Simulation summary

monoclinic IGZO in P2/m, O$_{\mathrm{i}}$-Al$_{\mathrm{Zn}}$, Ga and Zn ordered in rows, charge -1, C1 symmetry, local vibrational mode: the 5th highest of 5 found about its light atoms, mostly of atoms other than the defect's O and Al; DFT (r2SCAN) (remark: further local modes may be missing; may lie within the host's longitudinal optical band); fractional contribution of the defect's oxygen atom to the kinetic energy of the mode: 0.04